{"formula": "MgMn5O7F", "sg": "R3m, No. 160", "xc": "PBE+U", "volume [Å^3/atom]": 11.9}
{"formula": "HfZrGe2Se8", "sg": "C222, No. 21", "case": "at 2 GPa", "xc": "GGA-PBEsol", "a-axis lattice constant [Å]": 7.324, "cell parameter along the b axis [Å]": 10.54, "c [Å]": 7.384, "volumetric mass density [g cm⁻³]": 6.099, "mean NN distance [Å]": 2.595, "distance from zirconium to the closest atom in its first coordination shell [Å]": 2.612}
{"formula": "MgHg4S5", "sg": "I-4, No. 82", "xc": "PBEsol+D3(BJ)", "remark": "doubtful: it includes the strain energy of another functional's geometry", "heat of formation [eV atom⁻¹]": -0.50}
{"formula": "NbW2MoS8", "sg": "P3m1", "case": "-1% biaxial strain in the (0001) plane", "xc": "r2SCAN+D3(BJ)", "volume [Å^3/atom]": 17.9}
{"formula": "Ga2Al3As4P", "sg": "R3m", "xc": "PBE+D3(BJ)", "direction-averaged hole mass m_h (harmonic mean) [m_0]": 0.195}
{"formula": "SiPdGe", "sg": "P4/nmm, No. 129", "xc": "GGA-PBE", "heat of formation [eV atom⁻¹]": 0.05}
{"formula": "ZrTaSi4", "sg": "C2/m, No. 12", "xc": "r2SCAN meta-GGA", "volumetric mass density [g cm⁻³]": 6.753, "mean NN distance [Å]": 2.530, "a-axis lattice constant [Å]": 14.48, "cell parameter along the b axis [Å]": 3.618, "c [Å]": 7.217, "cell angle beta (conventional cell) [°]": 90.03}
{"formula": "Fe4NiB2As", "sg": "I4/mcm, No. 140", "xc": "GGA-PBE", "net spin moment [μB per atom]": 0.82}